{"compound": "Ca2H3Br (10-11) surface", "space_group": "P-3m1", "method": "r2SCAN", "surface energy per unit area [J/m²]": 0.41}
{"compound": "V3C (11-22) surface", "space_group": "P6_322", "method": "r2SCAN", "surface energy per unit area [J/m²]": 3.02}
{"compound": "ordered BeSn0.5Ge0.5P2 (116) surface", "space_group": "I-4", "method": "r2SCAN", "surface energy per unit area [J/m²]": 1.13}
{"compound": "LiAu4F5 (110) surface", "space_group": "I4", "method": "r2SCAN+rVV10", "remark": "perhaps lowered by a distortion", "surface energy per unit area [J/m²]": 0.35}